Simulation summary

[transition-state theory on PBEsol with r2SCAN+rVV10's prefactor] a single Mo adatom on Cu(111) with Zn in a quarter of its top layer (remark: not checked against measurements; the added element's arrangement is assumed): surface-diffusion hop rate per path, lowest-barrier direction, 25 °C = 1.5e+08 s⁻¹, surface-diffusion hop rate per path, lowest-barrier direction, 100 °C = 9.5e+08 s⁻¹, surface-diffusion hop rate per path, lowest-barrier direction, 250 °C = 7.6e+09 s⁻¹, surface-diffusion hop rate per path, lowest-barrier direction, 400 °C = 2.4e+10 s⁻¹
[transition-state theory on RPBE with r2SCAN+rVV10's prefactor] isolated Cu adatom on Ru(0001) whose top layer contains Pd at a fraction of 1/4 (remark: not checked against measurements; the added element's arrangement is assumed): surface-diffusion hop rate per path, lowest-barrier direction, 25 °C = 3.2e+07 s⁻¹, surface-diffusion hop rate per path, lowest-barrier direction, 100 °C = 3e+08 s⁻¹, surface-diffusion hop rate per path, lowest-barrier direction, 250 °C = 3.7e+09 s⁻¹, surface-diffusion hop rate per path, lowest-barrier direction, 400 °C = 1.5e+10 s⁻¹
[transition-state theory on PBEsol with r2SCAN+rVV10's prefactor] a single Ru adatom on two layers of pseudomorphic W on Mo(110) (remark: not checked against measurements; the added element's arrangement is assumed): surface-diffusion hop rate per path, lowest-barrier direction, 25 °C = 0.0021 s⁻¹, surface-diffusion hop rate per path, lowest-barrier direction, 100 °C = 2.1 s⁻¹, surface-diffusion hop rate per path, lowest-barrier direction, 250 °C = 5500 s⁻¹, surface-diffusion hop rate per path, lowest-barrier direction, 400 °C = 440000 s⁻¹
[transition-state theory on RPBE with r2SCAN+rVV10's prefactor] single W adatom on W(110) with the in-plane lattice expanded by 1.5% in both directions (remark: not checked against measurements): surface-diffusion hop rate per path, lowest-barrier direction, 25 °C = 0.00020 s⁻¹, surface-diffusion hop rate per path, lowest-barrier direction, 100 °C = 0.31 s⁻¹, surface-diffusion hop rate per path, lowest-barrier direction, 250 °C = 1400 s⁻¹, surface-diffusion hop rate per path, lowest-barrier direction, 400 °C = 140000 s⁻¹